First-principles data

HSEsol gives the scandium–tantalum complex (ScHf–TaHf) in monoclinic hafnia (#14) (ground-state configuration in each charge state) (remark: the supercell may bias an open shell's anisotropy; not checked against measurements) a biaxial strain coefficient of the formation energy ((001) plane, tensile strain positive) in charge state +1, Fermi energy at the valence-band maximum of 76 meV/% and a dE_f/dε (uniaxial stress ∥ [100], tensile ε > 0, q = +1, E_F = E_VBM) of 38 meV/%.